First-principles data

crystal	space group	functional	formation energy referenced to the I-4 phases of Cu2ZnSnSe4 and Cu2ZnGeSe4 [meV per atom]
Cu4Zn2SnGeSe8	C2	r2SCAN meta-GGA	3.399